Calculated properties

r2SCAN meta-GGA gives Cu2AuGa (space group P4/mmm) a nearest-neighbour Cu–Au distance of 2.69 Å and a nearest-neighbour Cu–Ga distance of 2.69 Å.
r2SCAN meta-GGA gives Y2Pt4SnSi3 (space group #115) an interband part of Im ε(ω) at a photon energy of 0.5 eV of 40, an interband part of Im ε(ω) at a photon energy of 0.75 eV of 20, an interband part of Im ε(ω) at a photon energy of 1 eV of 14, an interband part of Im ε(ω) at a photon energy of 1.25 eV of 15, an interband part of Im ε(ω) at a photon energy of 1.5 eV of 14 and an interband part of Im ε(ω) at a photon energy of 2 eV of 17.
r2SCAN meta-GGA gives Co3Rh5 (space group Cmmm) a formation energy of 0.04 eV/atom.
r2SCAN meta-GGA gives Li2UNpN4 (space group #119) an effective mass of holes in the a–b plane of 5.5 m_e and a hole mass parallel to the c-axis of 13 m_e.
r2SCAN meta-GGA gives Ti3MoGa (space group #63) a formation energy of -0.30 eV/atom.
HSE06 hybrid DFT predicts that HfFeIrGa (space group F-43m) has a calculated minimum direct band gap of 0.73 eV.
r2SCAN+rVV10 gives InHf4S8 (space group #166) an abs. cross section per particle volume (small sphere in water, 400–700 nm) of 5.6 μm²/μm³ and an abs. cross section per particle volume (small sphere in water, 700–1350 nm) of 3.0 μm²/μm³.
r2SCAN+U gives Fr3CrF7 (space group #55) a size of the spin moment per chromium atom with spin-orbit interaction included of 1.63 μ_B and a net μ_spin (SOC) of 2.00 μB per formula unit.
r2SCAN meta-GGA predicts that Ca2Ni4SbAs3 (space group #115) has a real part ε1 of the complex permittivity for 633 nm light of -3.4 and an imaginary part of the dielectric function at 633 nm of 8.6.
r2SCAN+rVV10 gives Cs2AlBS4 (space group #70) a nearest-neighbour B–S distance of 1.97 Å, a nearest-neighbour Al–S distance of 2.22 Å and a nearest-neighbour Cs–S distance of 3.46 Å.
r2SCAN meta-GGA predicts that CeCdPN (space group R-3m) has a formation energy of -1.05 eV/atom.
r2SCAN meta-GGA gives SrAgAl2 (space group #160) a mean Bader basin volume V_Bader of Sr of 22.1 Å3, a mean Bader basin volume V_Bader of Ag of 32.4 Å3 and a mean Bader basin volume V_Bader of Al of 22.6 Å3.